Calculated properties

ZnLiHf (P-6m2) | WC+SOC | DOS near E_F (about ±0.2 eV) 0.603 states/eV per atom | ⟨v_F⟩ 3.424 10⁵ m/s
In2TlNaCl4 (P2/m) | TASK | electron effective mass 0.60 m_0
InRaO6I (P312), fixed RaAlO6I cell | HSEsol | theoretical bandgap 4.55 eV
Au6PdMg (I4/mmm) | LDA (VWN) | DOS near E_F (about ±0.2 eV) 0.310 states/eV per atom